Computed values

At the PBEsol level, Ni2AuSn2 in P3m1 (under 3 GPa pressure) (remark: without LO-TO splitting) shows a highest zone-center phonon frequency of 251 cm⁻¹.

At the PBEsol level, Li3NbS3Te in R3m (remark: without LO-TO splitting) shows a highest zone-center phonon frequency of 475 cm⁻¹.

At the MACE-MPA-0 (machine-learned potential) level, Pb4ZnS5 in I4 (remark: without LO-TO splitting) shows a highest zone-center phonon frequency of 246 cm⁻¹.

According to PBEsol, Mg2Hg2S3Se in R3m (biaxial ε_∥ = -2%, (11-20) plane) (remark: without LO-TO splitting) has a highest zone-center phonon frequency of 360 cm⁻¹.